Simulation summary

VO2F (Cc) by r2SCAN => energy above hull 33 meV/atom, cohesive energy 5.42 eV/atom, density 3.47 g/cm³
Fe2Pt3Au (P4/mmm) by r2SCAN => states at the Fermi level 0.66 per eV per atom
BaGaWO5 (C2/c) by r²SCAN+U => net magnetic moment 0.00 μB/atom
PbSbO(PO4) (P-1) by r2SCAN => electrons per atom (filled shells, Sb 5p) 1.5, band centre from the valence band top (filled shells, Sb 5p) -4.06 eV, electrons per atom (filled shells, P 3p) 1.0, band centre from the valence band top (filled shells, P 3p) -5.98 eV, electrons per atom (filled shells, O 2p) 5.0, band centre from the valence band top (filled shells, O 2p) -3.67 eV
TiNbMoPd (P4mm) by r2SCAN => electrons per atom (filled shells, Ti 3d) 2.8, band centre from the Fermi level (filled shells, Ti 3d) -1.98 eV, electrons per atom (filled shells, Nb 4d) 4.1, band centre from the Fermi level (filled shells, Nb 4d) -2.53 eV, electrons per atom (filled shells, Mo 4d) 5.4, band centre from the Fermi level (filled shells, Mo 4d) -2.17 eV
Cu5Ge2 (Cmcm) by r2SCAN => resistivity times mean free path along worst axis 13.0 ×10⁻¹⁶ Ω m²
Ba(NO3)Cl (Pnma) by r2SCAN => electrons per atom (filled shells, Ba 5p) 6.0, band centre from the valence band top (filled shells, Ba 5p) -10.41 eV, electrons per atom (filled shells, N 2p) 1.8, band centre from the valence band top (filled shells, N 2p) -7.75 eV, electrons per atom (filled shells, Cl 3p) 5.8, band centre from the valence band top (filled shells, Cl 3p) -0.72 eV
Sr8Ga2Ge (C2/m) by r2SCAN => log moment slope with log volume 0.58, hydrostatic bulk modulus 18.9 GPa
MnInZrS3 (Cmcm) by r2SCAN => field gradient Vzz (Mn) -5.96 ×10²¹ V/m², field gradient's asymmetry (Mn) 0.02, quadrupole coupling size (Mn) 47.6 MHz, highest NQR line (Mn) 14.3 MHz, field gradient Vzz (In) -2.77 ×10²¹ V/m², field gradient's asymmetry (In) 0.29
MgAu4Zn3 (P4/mmm) by r2SCAN => absorption of a small sphere in water (400 to 700 nm) 11 μm²/μm³, absorption of a small sphere in water (700 to 1350 nm) 2.2 μm²/μm³
AgZn3 (Cmcm) by r2SCAN => permittivity at 633 nm (ε1) -2.8, permittivity at 633 nm (ε2) 31
SrAuGa2Al (Imm2) by r2SCAN => plasma frequency 5.66 eV, rms Fermi velocity 9.06 ×10⁵ m/s, resistivity times mean free path 14.0 ×10⁻¹⁶ Ω m², lowest plasma frequency 5.32 eV, highest plasma frequency 5.88 eV, resistivity times mean free path along best axis 12.7 ×10⁻¹⁶ Ω m²